r2SCAN and r2SCAN+rVV10 gives BiSb3Te6 [R-3m] an electronic part of the relative permittivity (ε$_{el}$) of 33.2, an ε$_0$ − ε$_∞$ of 96.5, a RI of 5.77, an optical anisotropy Δn of 1.412, a reflectivity below the band gap of 0.496 and an electronic contribution to the polarizability of 73.0 Å³ per formula unit.